Calculated properties

According to r²SCAN + SOC, Al₂Pd₉V [No. 123] has an anisotropy constant K of -0.040 MJ/m³ and a magnetocrystalline anisotropy energy of -0.043 meV per magnetic atom.